First-principles data

GGA-PBE run on ScInAlGaN4 in P2/m (remark: doubtful: it includes the strain energy of another functional's geometry) finished: E_mix (ref. ScInAl2N4 and ScInGa2N4, both P2/m) = 11.95 meV per atom